Simulation summary

Al3As2Bi (space group #44)
functional: MACE-MPA-0+D3(BJ) (machine-learned potential)
shear modulus (Hill average): 26.42 GPa
Young's modulus (Hill average): 70.38 GPa
Poisson's ratio (Hill average): 0.332
longitudinal speed of sound in a polycrystal: 4.662 km/s
transverse speed of sound in a polycrystal: 2.338 km/s
elastic Debye temperature: 266.4 K

Mg3HgSe4 (space group Pm-3m)
functional: GGA-PBEsol
longitudinal speed of sound in a polycrystal: 4.468 km/s
transverse speed of sound in a polycrystal: 2.490 km/s
elastic Debye temperature: 298.7 K

TiCoIrSn (space group #119)
functional: r²SCAN
volume: 15 Å³ per atom

Pb4CdSTe4 (space group R-3m), -1.6% biaxial strain in the (0001) plane
functional: HSE06
strain normal to the (0001) plane: 1.659 %

Na2MnSnI6 (space group R3)
functional: r²SCAN
mean electron effective mass: 0.85 electron masses

PdPtZn10 (space group #12)
functional: r²SCAN
volume: 14 Å³ per atom

Ca2PtH4 (space group #139)
functional: LAK
mean electron effective mass: 0.22 electron masses

ordered SnPtS1.5Se2.5 (space group #6)
functional: rev-vdW-DF2
remark: doubtful: it includes the strain energy of another functional's geometry
formation energy: -0.4 eV per atom

Al3GaSnSb2Te (space group #8)
functional: GGA-PBEsol
volume: 29 Å³ per atom

Nb2Co (space group #140)
functional: optB88-vdW
density of states within about 0.2 eV of the Fermi level: 0.937 states/eV per atom

NaZnCl3 (space group #148)
functional: SCAN
calculated band gap: 4.7 eV

Ca2AuN (space group #160)
functional: SCAN
remark: doubtful: it includes the strain energy of another functional's geometry
formation energy: -0.9 eV per atom

post-aragonite strontium carbonate
functional: HSE06
calculated smallest direct gap: 6.719 eV
energy relative to the R3m structure: 74.65 meV/atom

ordered Ba0.5Sr0.5NbO3 (space group #225), at 5 gigapascals
functional: TM
density of states within about 0.2 eV of the Fermi level: 0.240 states/eV per atom

YVB4 (space group #191)
functional: r²SCAN
resistivity at 300 K: 11 μΩ cm

NbMo4Pt2Cu (space group #115)
functional: r²SCAN+SOC
density of states within about 0.2 eV of the Fermi level: 0.723 states/eV per atom

BaYCa2Pt (space group #123)
functional: GGA-PBEsol
elastic constant C44: 15.06 GPa
Drude plasma energy (mean over directions): 2.370 eV
Drude plasma energy (in the basal plane): 2.201 eV
Drude plasma energy (along c): 2.677 eV
resistivity times mean free path, ρλ (mean over directions): 27.95 10⁻¹⁶ Ω m²
resistivity times mean free path, ρλ (in the basal plane): 32.56 10⁻¹⁶ Ω m²

Ti2S (space group #194)
functional: LDA
density of states within about 0.2 eV of the Fermi level: 0.667 states/eV per atom

ZnGe3O4 (space group #25)
functional: HSE06
mean electron effective mass: 0.58 electron masses

K3Au2Br (space group #123)
functional: GGA-PBEsol
bulk modulus: 18 GPa

K2NiF2Br2 (space group C2/m)
functional: MACE-MPA-0 (machine-learned potential)
volume: 25 Å³ per atom

Pt4Cu (space group #139)
functional: HSE06
lowest optical phonon at the zone centre (negative if imaginary): 58.48 cm⁻¹

In5GaAs2Sb4 (space group #5), +4.5% isotropic strain within the (001) plane
functional: GGA-PBEsol
calculated band gap: 0.0 eV

tetragonal Heusler Rh2FeSb
functional: HISS
volume: 15 Å³ per atom